Computed values

The Cu_Ru–S_Ru defect pair in hexagonal ruthenium (Ru) (#194) (96-site supercell, 2.36 Å apart, on lattice sites 2.71 Å apart, sharing 4 host neighbours) was studied in r2SCAN (remark: this method missed its lab check on indium's pairs in Cu and Ag), where its binding energy E_b (positive values indicate an attractive interaction) equals 0.116 eV.

Interstitial B paired with interstitial C in cubic molybdenum (Mo) (#229) (108-site supercell, 3.67 Å apart, sharing 1 host neighbour, B beside 6 Mo, C beside 6 Mo) was studied in r2SCAN (remark: not checked against measurements; the interaction reaches far, so further shells and periodic images may matter), where its binding energy E_b (positive values indicate an attractive interaction) equals 0.339 eV.